HSE06 on r²SCAN geometries predicts that the ISF lying in the (111) plane of gallium arsenide (GaAs) in F-43m, #216 (biaxially compressed by 2% in the plane) has a step in an electron's potential energy across the fault (going towards the cation face) of -0.006 eV.
harmonic transition-state theory on RPBE//rev-vdW-DF2 predicts that surface decomposition of SiBr2Cl2* to SiBrCl2* + Br* on the Si termination of TiSi2(111) in the C54 phase has a log10 of the backward rate constant in s⁻¹ (300 °C, per site at unit coverages) of 1.9 and a log10 of the reaction probability per collision from the gas (300 °C) of -12.6.
r²SCAN+rVV10//rev-vdW-DF2 gives the reaction Rh(acac)(CO)2* → Rh(acac)(CO)* + CO* on Rh(111) precovered with 10.2 O per nm² (1.57 nm² cell, acac: acetylacetonate) (remark: the same calculation in rev-vdW-DF2 missed its lab check on clean surfaces' barriers; DFT didn't follow the whole path; the slab's lower magnetic state isn't used; it binds differently on the clean surface) an energy of the transition state less that on the clean surface, both relative to the gas of 2.50 eV.
r²SCAN+rVV10 gives the reaction P-O + H2O → P-OH + H-O of one molecule with one P-O bond in Si28B6P4O75 model of BPSG with three B and two P for every 14 Si (for cleavage of an individual 1.58 Å P–O bond chosen for a low-lying transition state, target P bearing 4 O, departing O shared by 1 P and 1 Si, bridging angle 131°) (remark: the glass is a bond-switching model; other bonds change too) a zero-point correction to the energy of the molecule beside the bond before it reacts (relative to the free gas and the empty glass) of 0.13 eV.
rev-vdW-DF2 gives the reaction SiF3* → SiF2* + F* on Si-terminated PtSi(011) (axes b < a < c) (remark: this method missed its lab check) an activation barrier from the adsorbed reactant of 0.64 eV.
r2SCAN gives Ga-site Sn with added H close to the a-SiO2/a-InGaZnO4 interface (at a depth of 0.2 Å in amorphous InGaZnO4 from interface 1) (remark: one site in one model; this method missed its lab check) a O-H bond length (charge state +2) of 1.007 Å, a harmonic O-H stretch wavenumber (charge state +2) of 2881 cm-1, an anharmonic O-H stretch wavenumber (charge state +2) of 2414 cm-1, a harmonic O-D stretch wavenumber (charge state +2) of 2097 cm-1 and an anharmonic O-D stretch wavenumber (charge state +2) of 1857 cm-1.
HSE06 ΔSCF predicts that an N atom (bonded to 1 Al at 1.91 Å and 3 Ga at 1.95 to 2.11 Å; 3.1 Å from the defect's centre; 6.2 Å into the Al0.25Ga0.75N from the interface at the N face (000-1) of Al0.25Ga0.75N) at an N vacancy (charge -1; 6.1 Å into the Al0.25Ga0.75N from the interface at the N face (000-1) of Al0.25Ga0.75N) in a stack of Al2O3 layer on the (0001) surface of Al0.25Ga0.75N (remark: atoms' shifts narrowly missed their lab check; one small model of the interface; the glass has partly ordered) has a core-level N 1s binding-energy shift (relative to the mean line inside the Al0.25Ga0.75N without the defect) of -0.45 eV.
scalar-relativistic r²SCAN predicts that a pair of neutral B and Br atoms in vacuum (lowest-energy state found, ratio of the interatomic potential to the unscreened nuclear repulsion) (remark: not checked against measurements) has a screening function (0.4 Å apart) of 0.120, a screening function (0.45 Å apart) of 0.0974, a screening function (0.5 Å apart) of 0.0797, a screening function (0.6 Å apart) of 0.0551, a screening function (0.7 Å apart) of 0.0398 and a screening function (0.8 Å apart) of 0.0291.
HSE06 gives Si on Dy's site in Dy2O3 in Ia-3 (on the 24d site with 6 O neighbours at a mean 2.28 Å, with the pure elements as reservoirs) (remark: the guest's 4f shell is frozen; not checked against measurements) a formation energy with Fermi level in mid gap of 2.83 eV, a most stable charge with Fermi level in mid gap of 1 e, a formation energy with Fermi level at valence band top (charge +1) of 0.09 eV and a formation energy with Fermi level at valence band top (charge 0) of 4.94 eV.
B3LYP-D4/C-PCM with no outer waters gives the [BF(OH)3]⁻ anion in water (tetrahedral geometry, singlet state) a O-H bond length of the most positive H of 0.967 Å, a zero-point energy of 125.7 kJ/mol and a coordination number of B of 4.
r²SCAN+rVV10 gives the reaction 1/2 O2(g) → O(surface) on O-adsorbed monolayer MoS2 at a coverage of 11.5 O nm⁻² (1.40 nm² surface cell) (remark: not checked against measurements; a rebuilt layer, which a real surface needn't reach) a mean reaction energy (from zero up to this coverage) of -1.23 eV and a mean reaction energy (from 8.6 per nm² up to this coverage) of -1.32 eV.
r²SCAN+rVV10 with HSE06 band edges gives Fe on Al's site in In3AlAs4 in P-43m (an ordered alloy, in the growth that favours it most, with chemical potentials relative to the elements of -0.02 eV for Fe and -0.97 eV for Al) (remark: the defect may not keep this charge in a larger cell; not checked against measurements) a formation energy with Fermi level at valence band top (charge +2) of 1.71 eV.